Computed values

α-cristobalite SiO2(101) with a single-silanol density of 4.9 nm⁻², band of the B-O stretch of O bonded to B and Si (mixed with the symmetric B-O stretch of OH bonded to B; one mode per cell) at the reacting site before the step B-O-H* + Hf(NMe2)4 → B-O-Hf(NMe2)3* + HNMe2 (earlier: BCl3 binds at O-H and loses Cl as HCl, then H2O replaces the grafted group's Cl with OH, releasing HCl (twice)), supercell cross-section 1.6 nm²; DFT (PBEsol) (remark: such values missed their lab check in r2SCAN+rVV10); band position (harmonic approximation) 1416 cm-1
surface-hydroxylated α-Al2O3(0001) with bridge-bonded OH at an areal density of 15.3 nm⁻², band of the Al-O stretch of OH bonded to two Al and Mo (mixed with the Al-O stretch of O bonded to two Al and Mo; one mode per cell) at the reacting site after the step O-H* + O-MoF5* → (O)2MoF4* + HF (earlier: MoF6 binds at O-H and loses F as HF), supercell cross-section 1.4 nm²; rev-vdW-DF2 (remark: such values missed their lab check in r2SCAN+rVV10; the product may have lower forms; less sure, as it couples to atoms that were held); band position (harmonic approximation) 633 cm-1
sphalerite-type ZnS(110) with a 2:1 mix of molecular and dissociated (SH + H) H2S, totaling one molecule per surface Zn, band of the scissor of SH2 bonded to Zn (3 modes per cell) at the reacting site after the step S-H* + MoO2Cl2 → S-MoO2Cl* + HCl, supercell cross-section 1.2 nm²; r2SCAN+rVV10 (remark: the product may have lower forms); intensity-weighted mean harmonic frequency 1156 cm-1; ω_harm (D in place of H) 829 cm-1
clean Si(001)-(2×1) surface, band of the Ge-H stretch of GeH2 bonded to C and Si (the higher in wavenumber of 2 such; one mode per cell) at the reacting site after the step GeH3CH3(g) → GeH2CH3* + H* (at the two atoms of one dimer (bare Si and bare Si)), supercell cross-section 2.4 nm²; DFT (PBEsol) (remark: the product may have lower forms); band position (harmonic approximation) 2067 cm-1
amorphous InGaZnO4 surface with 6.9 OH groups per nm², band of the In-O stretch of OH bonded to Ga and In (mixed with the skeletal bend at OH bonded to Ga and In; skeletal bend at Mo bonded to Cl and four O; one mode per cell) at the reacting site before the step O-H* + O-MoO2Cl* → (O)2MoO2* + HCl (earlier: MoO2Cl2 binds at O-H and loses Cl as HCl), supercell cross-section 1.2 nm²; rev-vdW-DF2 (remark: such values missed their lab check in r2SCAN+rVV10; one small patch, and a learned potential made the glass; less sure, as it couples to atoms that were held); band position (harmonic approximation) 396 cm-1
wurtzite GaN, substitutional iron impurity at the gallium site neighboring beryllium at an interstitial site, charge 0, Cs symmetry, further mode above the host's phonon bands: the highest of 2, largest on an N with 1 Fe and 3 Ga as neighbours; r2SCAN meta-GGA; harmonic wavenumber ν̃ 869 cm-1
o-HfO2 (Pca21), substitutional strontium impurity at the hafnium site neighboring hydrogen at an interstitial site, charge -3, C1 symmetry, local vibrational mode: the 3rd highest of 3; PBEsol at r2SCAN's lattice; harmonic wavenumber ν̃ 1083 cm-1
diamond (C), nitrogen at an interstitial site, charge -1, C2v symmetry, local vibrational mode: the 2nd highest of 2; RPBE at r2SCAN's lattice; harmonic wavenumber ν̃ 1484 cm-1
pristine Mo(110), band of the rock of CH3 bonded to C (mixed with the skeletal bend at CH bonded to two C and N; the 7th highest in wavenumber of 8 such; one mode per cell) at the reacting site after the step SiH3(NiPr2) → SiH3* + NiPr2*, supercell cross-section 1.1 nm²; DFT (PBEsol) (remark: such values missed their lab check in r2SCAN+rVV10; the product may have lower forms); band position (harmonic approximation) 399 cm-1
(10-10) face of AlN whose topmost Al atoms each carry one NH2 and whose topmost N atoms each carry one H, band of the antisymmetric Al-N stretch of NH bonded to three Al (9 modes per cell), supercell cross-section 0.9 nm²; rev-vdW-DF2; intensity-weighted mean harmonic frequency 645 cm-1
β-Si3N4(0001) with 6.0 NH2 and 6.0 NH per nm², band of the bend of NH bonded to two Si (the higher in wavenumber of 2 such; one mode per cell) at the reacting site before the step N-MoF5* + N2H4 → N-MoF4(NHNH2)* + HF (earlier: MoF6 binds at N-H and loses F as HF; one surface proton had also moved), 1.5 nm² cell; DFT (PBEsol) (remark: such values missed their lab check in r2SCAN+rVV10); band position (harmonic approximation) 1202 cm-1
zinc-blende GaAs (F-43m), N on As's site next to a vacancy of As, charge +1, C1 symmetry, local vibrational mode: the highest of 3, mainly a stretch of Ga-N; HSE06 at r2SCAN's lattice (remark: the cell may be too small); vibrational wavenumber in the harmonic approximation using a cell with 64 sites and a single k point 542 cm-1
p(2×2)-O on Ir(111) at a quarter monolayer in fcc hollows, band of the wag of CH2 bonded to C and Ir (one mode per cell) at the reacting site after the step Ru(EtCp)2 → C14H17Ru* + H* (Ru(EtCp)2 dissociates at a C-H bond of an ethyl's CH3), supercell cross-section 1.0 nm²; rev-vdW-DF2 (remark: such values missed their lab check in r2SCAN+rVV10; the product may have lower forms); band position (harmonic approximation) 1100 cm-1
rhombohedral perovskite LaAlO3, substitutional nitrogen impurity at the oxygen site neighboring a substitutional nitrogen impurity at the oxygen site, charge +1, C1 symmetry, local vibrational mode: the only one found about its light atoms, mainly a stretch of N-N; r2SCAN meta-GGA (remark: its lab check passed, but had no case like this); harmonic wavenumber ν̃ 1033 cm-1; harmonic frequency with ¹⁵N substituted for ¹⁴N at both N atoms of the defect 999 cm-1